cubic BAs, Ti incorporated on the B sublattice (Ti_B), charge-neutral, 1 unpaired spin, Ti relaxed off-center to an interstitial-like position next to a vacancy by HSE06 (remark: its small supercell probably lowers the symmetry; rough, as its electronic state depends on the k-points) → distance from Ti to As (the 2 nearest As among the neighbors of Ti and of its starting site) 2.38 Å, stretching force constant between Ti and As (the 2 nearest As among the neighbors of Ti and of its starting site) 10.3 eV/Å², distance from Ti to As (the 3rd nearest As among the neighbors of Ti and of its starting site) 2.42 Å, stretching force constant between Ti and As (the 3rd nearest As among the neighbors of Ti and of its starting site) 9.1 eV/Å², distance from Ti to As (the 4th nearest As among the neighbors of Ti and of its starting site) 2.56 Å, stretching force constant between Ti and As (the 4th nearest As among the neighbors of Ti and of its starting site) 5.5 eV/Å²
zincblende GaAs (F-43m), Ti incorporated on the Ga sublattice (Ti_Ga), net charge +1 e by r2SCAN → distance from Ti to As (the 4 nearest As) 2.48 Å, stretching force constant between Ti and As (the 4 nearest As) 7.4 eV/Å²